Simulation summary

| Compound | Symmetry | Functional | Result |
|---|---|---|---|
| La8Sb3As2S3 | C2/m | GGA-PBEsol | formation energy -1.65 eV/atom |
| titanium niobium nitride (Ti4Nb3N7) | C2/m | vdW-DF-cx | density of states within about 0.4 eV of the Fermi level 0.391 states/eV per atom |